Calculated properties

Compound & Space group & Method & Result & measured \\
\hline
manganese(II) iodide & #164 & HSE06 & maximum local magnetic moment 4.62 Bohr magnetons; magnetic polarization J 0.00 T & ordered moment 4.6 μB (CdI2 type, for Mn, helimagnetic phase) \\
Li₂AuCl₃ & #166 & r2SCAN+rVV10 & atomic volume 19 Å^3/atom & - \\